formula & symmetry & functional & mean distance from the Gd site to its 6 nearest neighbours [Å] \\
\hline
Gd4 P1 Sn1 Te2 & P2/m & GGA-PBEsol & 3.027 \\